| formula | system | functional | remark | result |
|---|---|---|---|---|
| hydroxyl-terminated monoclinic HfO2 (-111) (terminal OH: 2.3 nm⁻², bridging OH: 2.3 nm⁻², H2O: 2.3 nm⁻²) | O atom (in C5H7O2; bonded to C; accepting 3 H bonds from O) of reacted acetylacetone (enol) (split into C5H7O2 (on Hf) and H (on O)), adsorbate coverage of 0.76 per nm² | r²SCAN ΔSCF on r²SCAN+rVV10 geometries | not checked against measurements; other products may be lower | shift in oxygen 1s binding energy from that of oxygen bonded to carbon in acetylacetone vapor -1.00 eV; initial-state part of the O 1s shift (relative to O bonded to C in gaseous Hacac) 0.27 eV; O 1s final-state (relaxation) shift relative to O bonded to C in gas-phase acacH -1.27 eV |
| amorphous InGaZnO_x (In/Ga/Zn molar ratio 2/3/1) | O atom (neighbours Ga at 1.87 Å (which has 4 O), Ga at 1.94 Å (5 O), In at 2.29 Å (6 O)), pristine structure from quench run 5 | LAK ΔSCF on r²SCAN geometries | not checked against measurements; a learned potential made the glass | O 1s XPS binding energy shift vs. the mean over O atoms in the defect-free film -0.19 eV |
| orthorhombic HfO2(100)/amorphous SiO2 stack | O atom (bonded to 1 Si at 1.60 Å and 1 Hf at 2.06 Å with an angle of 103°; 2.6 Å from the defect's centre; 0.9 Å into the amorphous SiO2 from the interface) at interstitial H (charge -1; 1.1 Å into the orthorhombic HfO2 from the interface) in a stack | PBEsol ΔSCF on HSE06 geometries | atoms' shifts narrowly missed their lab check; one small model of the interface | ΔE_B(O 1s) relative to the same atom in the defect-free system -0.23 eV; O 1s core-level shift in the initial-state approximation, with respect to the same atom in the absence of the defect -0.17 eV; contribution of final-state screening to the oxygen 1s XPS shift compared with the same atom without the defect -0.06 eV |
| amorphous InGaZnO_x (In/Ga/Zn molar ratio 1/4/1) | O atom (of those within 4 Å) whose 1s level changes most at an O vacancy (charge 0) | LAK ΔSCF on r²SCAN geometries | not checked against measurements; a learned potential made the glass; some sites may ionize in a larger cell; some sites include a lasting rearrangement of the glass | mean shift in O 1s core-electron binding energy (ΔCEBE) across the 3 sites whose first coordination shell is 1 In, 1 Ga and 1 Zn, measured from the O average in the defect-free film -0.67 eV |